{"compound": "1L-ZrSeS/1L-SnS2", "method": "r²SCAN+rVV10 with HSE06 band edges", "conduction-band offset (ZrSeS minus SnS2) [eV]": 0.050}
{"compound": "1L-Sb2Te2Se/1L-ZrNBr", "method": "r²SCAN+rVV10 with HSE06 band edges", "conduction-band offset (Sb2Te2Se minus ZrNBr) [eV]": -0.024}
{"compound": "1L-Mo0.25W0.75Te2/1L-In2Se3-oct", "method": "r²SCAN+rVV10 with HSE06 band edges", "remark": "unreliable, as it has next to no gap", "conduction-band offset (Mo0.25W0.75Te2 minus In2Se3-oct) [eV]": 1.492}
{"compound": "In2Se3-oct on HfNCl", "method": "r²SCAN+rVV10 with HSE06 band edges", "conduction-band offset (In2Se3-oct minus HfNCl) [eV]": -1.292}
{"compound": "1L-GaSe/1L-MgAl2S4", "method": "r²SCAN+rVV10 with HSE06 band edges", "conduction-band offset (GaSe minus MgAl2S4) [eV]": -0.422}
{"compound": "1L-In2Se3-tet/1L-TeO2", "method": "r²SCAN+rVV10 with HSE06 band edges", "conduction-band offset (In2Se3-tet minus TeO2) [eV]": -1.038}
{"compound": "1L-PtTeSe/1L-Mo0.75W0.25Te2", "method": "r²SCAN+rVV10 with HSE06 band edges", "conduction-band offset (PtTeSe minus Mo0.75W0.25Te2) [eV]": -0.593}
{"compound": "1L-WTe2/1L-PtTe2", "method": "r²SCAN+rVV10 with HSE06 band edges", "conduction-band offset (WTe2 minus PtTe2) [eV]": 0.227}
{"compound": "1L-GaSe/1L-antimonene", "method": "r²SCAN+rVV10 with HSE06 band edges", "conduction-band offset (GaSe minus antimonene) [eV]": 0.038}
{"compound": "MoSTe on WSTe", "method": "r²SCAN+rVV10 with HSE06 band edges", "conduction-band offset (MoSTe minus WSTe) [eV]": -0.292}
{"compound": "1L-WSe2/1L-GaSe", "method": "r²SCAN+rVV10 with HSE06 band edges", "conduction-band offset (WSe2 minus GaSe) [eV]": -0.168}
{"compound": "1L-HfS2/1L-SiH", "method": "r²SCAN+rVV10 with HSE06 band edges", "conduction-band offset (HfS2 minus SiH) [eV]": -2.252}
{"compound": "phosphorene on PtSeTe", "method": "r²SCAN+rVV10 with HSE06 band edges", "conduction-band offset (phosphorene minus PtSeTe) [eV]": -0.041}
{"compound": "WSTe on Mo0.5W0.5Se2", "method": "r²SCAN+rVV10 with HSE06 band edges", "conduction-band offset (WSTe minus Mo0.5W0.5Se2) [eV]": 0.633}
{"compound": "1L-PtTe2/1L-PtTeSe", "method": "r²SCAN+rVV10 with HSE06 band edges", "remark": "unreliable, as it has next to no gap", "conduction-band offset (PtTe2 minus PtTeSe) [eV]": 0.317}
{"compound": "1L-HfSSe/1L-Mo0.25W0.75Se2", "method": "r²SCAN+rVV10 with HSE06 band edges", "conduction-band offset (HfSSe minus Mo0.25W0.75Se2) [eV]": -1.151}